Computed values

compound & symmetry & case & method & remark & result \\
\hline
Ir (iridium) & Fm-3m & under a constant hydrostatic tension of 2 GPa, in tension along [111], other stresses relaxed, stress and strain counted from the hydrostatic state & RPBE & - & σ_true at 1% tensile strain 5.54 GPa; σ_true at 2.5% tensile strain 13.1 GPa; σ_true at 5% tensile strain 23.6 GPa \\
PdAl & P213 & v_Al & GGA-PBEsol & the same calculation in r2SCAN missed its lab check on diffusion in compounds & effective formation energy at 300 °C and exact stoichiometry 1.95 eV \\
gas-phase reaction SiH3(StBu) → SiH3(SH) + Me2C=CH2 & - & - & transition-state theory on ωB97M(2)//PBE0-D3(BJ) & not checked against measurements & log10 of the high-pressure-limit rate constant in s⁻¹ at 200 °C -11.7; log10 of the high-pressure-limit rate constant in s⁻¹ at 300 °C -7.2; log10 of the high-pressure-limit rate constant in s⁻¹ at 400 °C -4.0 \\
glassy InGaZnO4 & - & O atom (bonded to 2 In and 2 Zn at 2.02 to 2.27 Å), defect-free, quenched sample 5 & LAK on r²SCAN geometries & such values missed their lab check; a learned potential made the glass & nuclear quadrupole coupling constant C_Q of ¹⁷O 2.38 MHz \\
perovskite Ti3AlN & - & r2SCAN structure & LAK & the lattice has imaginary phonons at 295 K in one or more functionals & average Fermi velocity 2.09 ×10⁵ m/s \\
Cl on S's site beside a vacancy of S across the layer in free-standing monolayer 2H-MoS2 & - & - & r²SCAN+rVV10 & not checked against measurements & Eb (isolated defects minus complex) for neutral defects 0.60 eV \\
hybrid organosilica glass (SiCOH) with CH2 substituted for one in four bridging oxygens (simulation cell Si32C16O48H32) & - & one H2O molecule, at one cell's bottleneck, centred 1.75 Å from the nearest atom of the undisturbed glass, closest contact H to O 1.89 Å & transition-state theory on r²SCAN+rVV10 & not checked against measurements; the glass is a bond-switching model; uncertain by an order of magnitude or more; a real film may be far more permeable & log_10 of the 200 °C dilute-gas permeability through that cell, expressed in mol s⁻¹ m⁻¹ Pa⁻¹ -13.7; log_10 of the 400 °C dilute-gas permeability through that cell, expressed in mol s⁻¹ m⁻¹ Pa⁻¹ -14.0 \\
zinc-blende Si0.5Ge0.5 & - & C_i, an ordered alloy, charge -1, spin 1/2, about Cs symmetry, nucleus: Si with 1 C at 1.78 Å and 3 Ge at 2.37 to 2.49 Å, 3.07 Å from the atom with the most spin & r²SCAN on HSE06 geometries & the isotropic part lacks core polarization & Fermi-contact hyperfine coupling a for silicon-29 -72.9 MHz; ²⁹Si dipolar hyperfine coupling T (A∥ = a_iso + 2T) -1.23 MHz \\
MoP2 & Cmc21 & - & rev-vdW-DF2 & not checked against measurements & ΔHf (from solid Mo and black phosphorus) -0.56 eV/atom \\
bare TiN(100) surface & - & reaction [C4H9S]* + MoF6 → F* + [C4H9S]MoF5* at a full inhibitor layer of butanethiol (bound by BuSH → C4H9S* + ½ H2; 5.6 per nm²), 1.78 nm² cell, gas at 10 Pa & transition-state theory on r²SCAN+rVV10 & not checked against measurements; from a constrained structure, not a true saddle; in the adsorbed product the ligand only bridges to the surface; other bonds change too; the reference layer relaxed to a lower form; the top may be a constrained point on the way into the layer; with estimated vibrations & log10 of the back-reaction rate constant in s⁻¹ at 400 °C -4.5 \\
reaction Ru(acac)3* + H* → Ru(acac)2* + Hacac* on Al-terminated RuAl(100) & - & Hacac: acetylacetone (enol), acac: acetylacetonate & RPBE//rev-vdW-DF2 & this method puts whole depositions too far uphill & energy change of the surface reaction, each species adsorbed on its own -3.81 eV \\
an isolated pair of neutral Ti and Pb atoms & - & lowest electronic state found, positive if the Pb end is positive & scalar-relativistic r²SCAN & - & dipole moment at R = 0.7 Å -2.66 D; dipole moment at R = 0.8 Å -2.47 D; dipole moment at R = 0.9 Å -2.65 D; dipole moment at R = 1 Å -3.23 D; dipole moment at R = 1.1 Å -5.83 D; dipole moment at R = 1.2 Å -6.41 D \\
HF adsorbed on fluorinated anatase TiO2(101), with 5.2 terminal F and 5.2 bridging F per nm² & - & coverage 0.86 per nm², intact & r²SCAN+rVV10 & - & Bader charge on the adsorbate (net, positive for electron loss) -0.01 e; vacuum-level change caused by the adsorbate 0.08 eV \\
adsorbate-free Al(111) & - & surface Al atom (bonded to 9 Al, and to Al of the adsorbate; 0.1 Å above the adsorbate-free surface's top heavy atom) beside intact adsorbed AlCl3, coverage 0.91 per nm² & r²SCAN+rVV10 & - & Al-Al bond length (min) 2.81 Å; longest Al–Al bond length 2.88 Å; Al–Al bond length to the adsorbate 2.59 Å \\
gas-phase dissociative electron attachment e⁻ + SiMe2(SiH3) → SiMe2⁻ + SiH3 & - & - & CCSD(T)//ωB97X-D3(BJ) & not checked against measurements & minimum energy thermochemically required for the reaction at 0 K 1.79 eV \\
bare Cu(111) & - & C atom (bonded to H, O and C) of intact adsorbed MeCHO, coverage 1.14 per nm² & RPBE ΔSCF on r²SCAN+rVV10 geometries & - & Fermi-referenced C 1s XPS binding energy calibrated to a single measured peak 285.68 eV \\
the gas-phase dissociation SbHBr⁺ → SbH + Br⁺ & - & - & ωB97M-V//ωB97X-D3(BJ) & not checked against measurements & fragmentation energy at 0 K 5.93 eV \\
AlHMe2 adsorbed on hydroxylated monoclinic ZrO2(-111), with 4.5 bridging OH per nm² & - & coverage 0.75 per nm², intact & RPBE-D3//r²SCAN+rVV10 & not checked against measurements; counts from the monomer, though the vapour can be largely dimers; a bond of the surface opens & energy of adsorption, negative when adsorption is favorable -2.15 eV \\
amorphous ternary oxide containing indium and zinc in a mole ratio of 1 to 2 & - & In atom (bonded to 6 O; 3.82 Å from the defect) at interstitial H (charge -1; as a hydroxyl; nearest metals Zn at 2.4 Å, Zn at 2.5 Å, In at 2.6 Å, In at 2.6 Å and In at 2.8 Å) & HSE06 on r²SCAN geometries & such values missed their lab check, which had only other elements; a learned potential made the glass; it may ionize in a larger cell; metals trap two of the electrons, and in HSE06 such forms are almost never as stable as charge +1; includes a lasting rearrangement of the glass & nuclear quadrupole interaction constant C_Q(¹¹⁵In) 314 MHz \\
amorphous indium gallium zinc oxide with an atomic ratio of In:Ga:Zn = 3:1:1 & - & O atom (bonded to 2 In and 1 Ga; 2.95 Å from the defect) at an O vacancy (charge +2; the missing O was bonded to 3 In and 1 Ga; nearest metals Ga at 2.1 Å, In at 2.5 Å, In at 2.5 Å, In at 2.7 Å and In at 3.3 Å) & LAK on r²SCAN geometries & such values missed their lab check; a learned potential made the glass & nuclear quadrupole coupling constant C_Q of ¹⁷O 6.27 MHz \\
fluorinated β-Ga2O3(010), with 2.9 terminal F and 8.7 bridging F per nm² & - & etch step HCl(g) → Cl (on 1 Ga) + H (on 1 F) (HCl splitting its H-Cl bond, starting over Ga and O), 1.37 nm² cell & r²SCAN+rVV10 & the path only exchanges a proton, and ends with the molecule whole; the surface is metastable, as it has a lower form & Δμz per cell (TS − initial surface, z pointing out of the surface) 0.19 e Å; change in surface-normal dipole per cell with products adsorbed vs. the pre-reaction surface (outward positive) 0.23 e Å \\
epsilon-cobalt monosilicide & - & Fe_Co & GGA-PBEsol & not checked against measurements & hydrostatic strain-induced shift in formation energy at ΔV/V = -1.5% 10 meV; hydrostatic strain-induced shift in formation energy at ΔV/V = +1.5% -10 meV; formation energy relative to the unstrained crystal at -2% biaxial strain in the (001) plane 17 meV; formation energy relative to the unstrained crystal at +2% biaxial strain in the (001) plane -16 meV; formation energy change ΔE_form (uniaxial stress ∥ [100], -1% strain) 3 meV; formation energy change ΔE_form (uniaxial stress ∥ [100], +1% strain) -3 meV \\
clean ruthenium (0001) surface & - & reaction [C3H9OSi]* + Hf(NMe2)4 → NMe2* + [C3H9OSi]Hf(NMe2)3* (Hf(NMe2)4 = tetrakis(dimethylamido)hafnium) at a full inhibitor layer of methoxytrimethylsilane (bound by SiMe3(OMe) → SiC4H11O* + ½ H2; 2.5 per nm²), less one molecule per cell,, 1.57 nm² cell & rev-vdW-DF2//r²SCAN+rVV10 & not checked against measurements; from a constrained structure, not a true saddle & transition-state energy referenced to the reactants at infinite separation 0.34 eV; surface reaction barrier starting from the adsorbed state 1.27 eV \\
Al_Hf–V_O pair at the 180° (010) DW in polar o-phase HfO2 (Pca2_1) & - & with the tetragonal pattern kept and the polar layers in register, charge +1, defect at (0, 0, 0) and (-0.25, -0.25, -0.25) of the non-polar parent's cell, 3-fold O site, one defect per 53 Å² of wall, wall moving with oxygen staying in its cation tetrahedron & PBEsol on r²SCAN+rVV10 geometries & not checked against measurements & energy barrier for moving the defect-free domain wall over the same wall area 0.234 eV \\
Si-terminated CsCl-type OsSi(100) with a flat, clean surface & - & primitive surface cell & r²SCAN + Boltzmann transport & this method missed its lab check on pure metals & diffuse scattering fraction 1 - p (0 for specular scattering) 0.769; (ρ − ρ_bulk)·d per surface of a thick film 18.90 μΩ cm nm; surface diffuseness 1 − p of the unrelaxed structure (0 = fully specular) 0.813; thickness-normalised excess resistivity Δρ·d for one surface of a thick film, 100% diffuse scattering 24.60 μΩ cm nm \\
atomic C adlayer on W(110) & - & 1.14 nm² cell & RPBE//rev-vdW-DF2 & the surface itself rearranges & adlayer formation energy per adsorbate at 7.0/nm², with gaseous CH4 and H2 as reference states 1.19 eV; adlayer formation energy per adsorbate at 10.5/nm², with gaseous CH4 and H2 as reference states 1.36 eV; adlayer formation energy per adsorbate at 12.3/nm², with gaseous CH4 and H2 as reference states 1.46 eV; adlayer formation energy per adsorbate at 13.2/nm², with gaseous CH4 and H2 as reference states 1.52 eV \\
the gas-phase reaction MoO2Cl2(NH3) → MoO2Cl2 + NH3 & - & - & PBE0-D3(BJ) & - & R(Mo-N_LG) in the reactant, LG = leaving group 2.296 Å; total Wiberg-Mayer bond order to the dissociating ligand 0.35; relaxed bond force constant k_relaxed for the bond that dissociates 100 N/m; Q_Bader(L), L = leaving ligand, reactant geometry 0.16 e; electronic dissociation energy with fragments kept at their geometries in the reactant 131 kJ mol⁻¹ \\
C15 ZrMo2 & - & (001) top surface, current along [110], single crystal with fully diffuse surfaces & r²SCAN + a Boltzmann size-effect model & not checked against measurements; its bulk resistivity comes from a calculation that missed its lab check & resistivity of a 5 nm wide square wire at 295 K 33.1 micro-ohm cm; resistivity of a 10 nm wide square wire at 295 K 23.3 micro-ohm cm; resistivity of a 20 nm wide square wire at 295 K 18.1 micro-ohm cm \\
amorphous In-Ga-Zn oxide (In:Ga:Zn = 2:1:1) & - & O atom (of those within 4 Å) whose 1s level changes most at an O vacancy (charge 0) & r²SCAN with half a core hole & such values missed their lab check; a learned potential made the glass; some sites may ionize in a larger cell; some sites include a lasting rearrangement of the glass & mean shift of the O K-edge absorption onset relative to the same atom in the defect-free structure (16 sites) -0.38 eV; O K-edge XANES onset shift vs. the same atom without the defect (min of 16 sites) -1.35 eV; edge-onset shift ΔE in the O K-edge absorption spectrum versus the same atom in the defect-free host, highest of 16 sites 0.21 eV; O K-edge onset shift std. dev. (1σ, 16 sites) 0.37 eV; chemical shift of the O K-edge NEXAFS onset from the same atom's defect-free value, mean across the 3 sites with 2 In and 1 Ga in the first coordination shell -0.46 eV; chemical shift of the O K-edge NEXAFS onset from the same atom's defect-free value, mean across the 4 sites with 2 In and 1 Zn in the first coordination shell -0.75 eV \\
reaction 3 Pt(CH2CHCH2)2(g) + SiH2Cl2(g) → Pt3Si(s) + 3 CH3CHCH2(g) + 3/2 C2H4(g) + 3 C2H2(g) + 2 HCl(g) & - & - & optB88-vdW//rev-vdW-DF2 & this method missed its lab check, putting depositions too far uphill & reaction energy (electronic) 2.06 eV; free energy change of the reaction at 200 °C, 1 bar of each gas -2.55 eV; free energy change of the reaction at 300 °C, 1 bar of each gas -3.44 eV; free energy change of the reaction at 400 °C, 1 bar of each gas -4.33 eV \\
hydrogenated amorphous silicon, with 10% H (modelled as H12Si108) & - & reaction Si-H + H2O → Si-OH + H2 of one molecule with one Si-H bond, at one 1.5 Å bond picked for a low transition state, with the attacked Si bonded to H at 1.50, Si at 2.32, Si at 2.37 and Si at 2.38 Å, and the leaving H to 1 Si & PBE0-D3(BJ) on r²SCAN+rVV10 geometries & barely checked against measurements; a learned potential made the glass; other bonds change too; probably about 0.2 eV too low, to judge by coupled cluster on molecules; includes the molecule's move from another atom, where it may react more easily & activation energy Ea from the lowest-energy pre-reaction state at the bond 2.10 eV \\
cleavage of adsorbed CH3CCH2 into adsorbed CH3CCH and one H adatom on the Si-terminated (021) face of TiSi2 in the C49 structure (lattice constants ordered a < c < b) & - & - & optB88-vdW//rev-vdW-DF2 & not checked against measurements & energy change of the surface reaction, each species adsorbed on its own -0.01 eV \\